First-principles data

1. monoclinic HfO2 in #14, N-N pair (N_O–N_O), charge -1, spin 1/2, on the O site with 4 Hf at a mean 2.20 Å and the O site with 4 Hf at a mean 2.20 Å, about Ci symmetry, nucleus: Hf with 5 O at 2.05 to 2.26 Å and 2 N at 2.11 to 2.25 Å, 2.11 Å from the atom with the most spin, mean of 2 alike: PBEsol on HSE06 geometries (remark: this charge is never the stable one) local spin population from Voronoi analysis 0.008 electrons